Calculated properties

compound; symmetry; functional; mean electron effective mass [m_e]
ZnMgSi2Sb2P2; C2; N12; 0.23